r2SCAN gives Fe<sub>2</sub>Ti<sub>3</sub>N<sub>3</sub> (I4/mmm, #139) a shear modulus of 152 GPa and a Young's modulus of 376 GPa.

r2SCAN predicts that CoMoN2 (P63/mmc) has an energy of formation of -0.25 eV/atom.

r2SCAN gives Hf<sub>2</sub>Nb<sub>2</sub>Fe<sub>7</sub>Rh (R3m, #160) a bulk modulus of 168 GPa.

r²SCAN+rVV10 predicts that XeBr2 (P21/c) has a density of 3.85 g/cm³ and a cohesive energy of 1.04 eV/atom.

r2SCAN predicts that a (010)-oriented surface of CsScS<sub>2</sub> (C2/c, #15) has an ionization energy of 5.11 eV.

r2SCAN predicts that the (0001) surface of Co3Ni4Pt (P-6m2) has a surface energy of 2.06 J/m2.

r²SCAN+rVV10 gives CuSn<sub>3</sub>As<sub>5</sub> (C2/c, #15) a density of 5.47 g/cm³, an energy above competing phases of 58 meV/atom, a cohesive energy of 3.34 eV/atom and a states at Fermi level of 0.02 per eV per atom.

r²SCAN+rVV10 gives Al<sub>2</sub>HfSe<sub>5</sub> (C2/m, #12) (ISPIN = 1) a volume of 25.8 Å³/atom.

r²SCAN+rVV10 gives Hf<sub>2</sub>CO<sub>2</sub> (P-3m1, #164) a volume of 11.5 Å³/atom.

r2SCAN gives SrSiF<sub>6</sub> (R-3m, #166) a net moment of 0.00 μB/atom.

r2SCAN predicts that Ti<sub>3</sub>N (P6<sub>3</sub>22, #182) has a shear modulus of 77 GPa and a Young's modulus of 200 GPa.

r²SCAN+rVV10 gives C3HBN (P-3m1) an energy of formation of -0.51 eV/atom.

r²SCAN+U gives MnFe<sub>3</sub>Rh<sub>4</sub>O<sub>12</sub> (P-6m2, #187) a largest atomic moment of 3.71 μB, a magnetisation of 0.00 T and a lead of parallel spins over the best other order of -198 meV per magnetic atom.

r2SCAN predicts that Zr<sub>2</sub>Co<sub>3</sub>Al (R-3m, #166) has a bulk modulus of 129 GPa.

r²SCAN+U predicts that Ba<sub>2</sub>CoO<sub>4</sub> (P2<sub>1</sub>/c, #14) has a bulk modulus of 65 GPa.

r2SCAN gives WC-type NbN an energy of formation of -1.33 eV/atom. In the lab, NbN (hexagonal) shows a formation enthalpy of -56.8 kcal/mol, or -1.23 eV/atom.

G₀W₀@r²SCAN gives Li5MgAl3TiF20 (Cmm2) a least direct gap by G0W0 from r2SCAN of 9.56 eV and an excess of the least direct gap over the band gap by G0W0 from r2SCAN of 0.00 eV.

r2SCAN gives Ba<sub>5</sub>CuC<sub>2</sub>O<sub>2</sub> (Cm, #8) (remark: the magnetic order is undecided) a net moment of 0.02 μB/atom.

r2SCAN gives AlMo<sub>3</sub>N<sub>5</sub> (C2/m, #12) a volume of 10.2 Å³/atom.

r2SCAN gives Er<sub>2</sub>LuC<sub>2</sub> (P3m1, #156) a density of 8.98 g/cm³, an energy above competing phases of 4 meV/atom and a states at Fermi level of 0.36 per eV per atom.

spin-polarised G₀W₀@HSE06 gives CuMn(CO<sub>3</sub>)<sub>2</sub> (P2<sub>1</sub>/c, #14) a margin from the conduction edge up to the lowest empty d level by G0W0 from HSE06 of 0.00 eV.

PBEsol gives Mo(N<sub>3</sub>)<sub>2</sub> (P-3m1, #164) a net moment of 0.00 μB/atom.

r2SCAN gives BaMnRuH<sub>6</sub> (P6<sub>3</sub>mc, #186) a largest atomic moment of 3.75 μB, a magnetisation of 0.00 T and a lead of parallel spins over the best other order of -8 meV per magnetic atom.

r2SCAN gives Rh<sub>3</sub>V<sub>2</sub>O<sub>10</sub> (P4<sub>2</sub>/mnm, #136) an energy of formation of -1.66 eV/atom.